First-principles data

compound	space group	case	theory	result
rhombohedral Sb2Se2Te	R3m	+0.75% [11-20]/[1-100] shear strain	r²SCAN+D3(BJ)	energy relative to the unstrained cell 0.162 meV/atom; shear stress 0.239 GPa
monoclinic ordered GaSe0.5S0.5	Cm	-3% [100] uniaxial strain, lateral dimensions fixed	r²SCAN+D3(BJ)	energy relative to the unstrained cell 8.348 meV/atom; uniaxial stress, positive in tension -3.727 GPa
rhombohedral MgIrSrBa	R3m	(0001) plane strained biaxially by -2.4%	MACE-MPA-0 (machine-learned potential)	energy relative to the unstrained cell 10.89 meV/atom; mean in-plane stress, positive in tension -2.051 GPa
cubic InAlSr6O2	Fm-3m	(001) plane strained biaxially by -1.5%	PET-MAD-S 1.6 (machine-learned potential)	energy relative to the unstrained cell 3.142 meV/atom; mean in-plane stress, positive in tension -1.225 GPa